Calculations on gaseous PHMe2⁺ (doublet, cation of: dimethylphosphine) with ωB97X-D3(BJ) yield an energy of zero-point vibrations of 2.282 eV.
Calculations on gaseous ReO3Br⁺ (doublet, cation of: bromotrioxorhenium) with ωB97X-D3(BJ) yield an energy of zero-point vibrations of 0.268 eV, a lowest normal-mode frequency (harmonic) of 147 1/cm and a highest normal-mode frequency (harmonic) of 1121 1/cm.
With ωB97X-D3(BJ), we obtain for gaseous NbMe2 (name: dimethylniobium) an energy of zero-point vibrations of 1.824 eV.
Calculations on gaseous Sn(NEtMe)4⁻ (doublet, anion of: tetrakis(ethylmethylamido)tin) with ωB97X-D3(BJ) yield an energy of zero-point vibrations of 11.954 eV.
With ωB97X-D3(BJ), we obtain for gaseous SiEtCl3 (name: trichloro(ethyl)silane) an energy of zero-point vibrations of 1.963 eV.
With ωB97X-D3(BJ), we obtain for gaseous SFCl⁻ (doublet, anion of: chlorofluorosulfur) an energy of zero-point vibrations of 0.053 eV.
Calculations on gaseous BH2Me⁺ (doublet, cation of: methylborane) with ωB97X-D3(BJ) yield an energy of zero-point vibrations of 1.410 eV, a lowest normal-mode frequency (harmonic) of 317 1/cm and a highest normal-mode frequency (harmonic) of 3220 1/cm.
With ωB97X-D3(BJ), we obtain for gaseous SnH2Cl⁺ (singlet, cation of: chlorodihydridotin) an energy of zero-point vibrations of 0.392 eV.
With ωB97X-D3(BJ), we obtain for gaseous V(NH2)2⁻ (quintet, anion of: diamidovanadium) (remark: a ground state's spin is unsure; the ion may have a lower form) an energy of zero-point vibrations of 1.274 eV, a lowest normal-mode frequency (harmonic) of 92 1/cm and a highest normal-mode frequency (harmonic) of 3594 1/cm.
With ωB97X-D3(BJ), we obtain for gaseous MoFCl3⁺ (doublet, cation of: trichlorofluoromolybdenum) an energy of zero-point vibrations of 0.184 eV, a lowest normal-mode frequency (harmonic) of 94 1/cm and a highest normal-mode frequency (harmonic) of 796 1/cm.
With ωB97X-D3(BJ), we obtain for gaseous AcOEt (name: ethyl acetate) an energy of zero-point vibrations of 3.236 eV.
With ωB97X-D3(BJ), we obtain for gaseous C2H5Br⁻ (doublet, in loosely held pieces, anion of: bromoethane) an energy of zero-point vibrations of 1.633 eV, a lowest normal-mode frequency (harmonic) of 64 1/cm and a highest normal-mode frequency (harmonic) of 3262 1/cm.
With ωB97X-D3(BJ), we obtain for gaseous Zr(CF3)(OMe)3⁺ (doublet, rearranged, cation of: trimethoxo(trifluoromethyl)zirconium) an energy of zero-point vibrations of 3.669 eV.
Calculations on gaseous SeO2Br⁺ (singlet, rearranged, cation of: bromodioxoselenium) with ωB97X-D3(BJ) yield an energy of zero-point vibrations of 0.201 eV.
Calculations on gaseous C5Me5⁻ (singlet, anion of: pentamethylcyclopentadienyl radical) with ωB97X-D3(BJ) yield an energy of zero-point vibrations of 5.915 eV.
With ωB97X-D3(BJ), we obtain for gaseous Ti(OtBu)2⁻ (doublet, anion of: bis(tert-butoxo)titanium) an energy of zero-point vibrations of 6.819 eV.